Calculations on Cd3Te2S [P3m1, #156] with r2SCAN's bands fitted to HSE06's (with spin-orbit coupling) yield a band gap of the bands used, in HSE06 with spin-orbit coupling of 0.70 eV.

Calculations on copper tantalum telluride [P-43m, #215] (temperature: 900, bands: hse06, carriers: electrons, doping: 19) with r2SCAN's bands fitted to HSE06's (with spin-orbit coupling) yield a band gap of the bands used, in HSE06 with spin-orbit coupling of 1.58 eV.